Simulation summary

chalcopyrite BeSiN<sub>2</sub> (space group I-42d, no. 122), (100)-plane biaxial strain: -1.5%
functional: r²SCAN
E<sub>strain</sub>: 5.615 meV atom⁻¹
average in-plane normal stress (+ tensile, − compressive): -7.025 GPa

AgAlS<sub>2</sub> (space group P3m1, no. 156), (10-10)-plane biaxial strain: +0.5%
functional: PET-OMAD-S (machine-learned potential)
E<sub>strain</sub>: 0.419 meV atom⁻¹
average in-plane normal stress (+ tensile, − compressive): 0.798 GPa

Al6PAs5 (space group C222), -0.75% biaxial strain in the (001) plane
functional: r²SCAN
E<sub>strain</sub>: 0.996 meV atom⁻¹
average in-plane normal stress (+ tensile, − compressive): -0.948 GPa

InSbSeTe<sub>2</sub> (space group C2/m, no. 12), uniaxial strain ε = +3% along [010]
functional: HSE06+D3(BJ)
E<sub>strain</sub>: 4.687 meV atom⁻¹
uniaxial stress (tension positive): 1.761 GPa